Crystal, Symmetry, Method, Result
CdCoO₁₂P₄, C2/c, r2SCAN+U, mean Cd Bader volume 14.2 Å3; mean Co Bader volume 9.1 Å3; mean P Bader volume 2.9 Å3; mean O Bader volume 15.7 Å3
Y6Ga2S, P21/c, r2SCAN meta-GGA, mean Y Bader volume 22.9 Å3; mean Ga Bader volume 39.7 Å3; mean S Bader volume 26.7 Å3
La₆P₁₃Rh₂₀, P3̄, r2SCAN meta-GGA, mean La Bader volume 19.2 Å3; mean Rh Bader volume 16.1 Å3; mean P Bader volume 14.5 Å3
Ca₇Cr₂Mn₆O₂₃Sr, P1, r2SCAN+U, mean Sr Bader volume 15.2 Å3; mean Ca Bader volume 11.2 Å3; mean Mn Bader volume 7.2 Å3; mean Cr Bader volume 7.2 Å3; mean O Bader volume 12.0 Å3
In4Sn3O12, P1, r2SCAN meta-GGA, mean In Bader volume 11.7 Å3; mean Sn Bader volume 10.3 Å3; mean O Bader volume 12.8 Å3
Co₄Sc₅Si₁₀, P4/mbm, r2SCAN meta-GGA, mean Sc Bader volume 10.6 Å3; mean Co Bader volume 14.8 Å3; mean Si Bader volume 16.7 Å3
AlMgZn, Pnma, r2SCAN meta-GGA, mean Mg Bader volume 6.8 Å3; mean Zn Bader volume 29.8 Å3; mean Al Bader volume 16.1 Å3
Ga₁₁La₆NbO₂₈, C2, r2SCAN meta-GGA, mean La Bader volume 18.8 Å3; mean Ga Bader volume 8.3 Å3; mean Nb Bader volume 8.9 Å3; mean O Bader volume 14.0 Å3
C3H5ClN4O4, P21/c, r2SCAN+rVV10, mean C Bader volume 6.7 Å3; mean H Bader volume 4.9 Å3; mean O Bader volume 15.7 Å3; mean N Bader volume 10.5 Å3; mean Cl Bader volume 26.8 Å3
FeNaO₆Sr₃, R3̄c, r2SCAN+U, mean Na Bader volume 7.8 Å3; mean Sr Bader volume 16.3 Å3; mean Fe Bader volume 6.4 Å3; mean O Bader volume 14.2 Å3
Cl₅I₂K₃Mn₂, I4/mmm, r2SCAN+U+rVV10, mean K Bader volume 22.0 Å3; mean Mn Bader volume 11.3 Å3; mean I Bader volume 54.1 Å3; mean Cl Bader volume 29.6 Å3
Mg2In2Ga15, R-3m, r2SCAN meta-GGA, mean Mg Bader volume 6.8 Å3; mean In Bader volume 26.0 Å3; mean Ga Bader volume 20.8 Å3
Cu₂Pt₇Y₃, R3̄m, r2SCAN meta-GGA, mean Y Bader volume 15.0 Å3; mean Pt Bader volume 20.4 Å3; mean Cu Bader volume 12.4 Å3
BaCoGe₂Rh, I4̄m2, r2SCAN meta-GGA, mean Ba Bader volume 26.1 Å3; mean Co Bader volume 14.6 Å3; mean Rh Bader volume 19.9 Å3; mean Ge Bader volume 21.2 Å3
C3H9SBr, P21/m, r2SCAN+rVV10, mean C Bader volume 10.7 Å3; mean H Bader volume 5.8 Å3; mean S Bader volume 18.9 Å3; mean Br Bader volume 41.6 Å3
AsNdOZn, P4/nmm, r2SCAN meta-GGA, mean Nd Bader volume 18.0 Å3; mean Zn Bader volume 14.1 Å3; mean As Bader volume 28.4 Å3; mean O Bader volume 13.2 Å3